formula  space group  functional  undoped Seebeck coefficient (600 K) [μV/K]  undoped Seebeck coefficient (900 K) [μV/K]
Ba3Sb2O  Pbam  HSE06 + spin-orbit coupling  -199  -132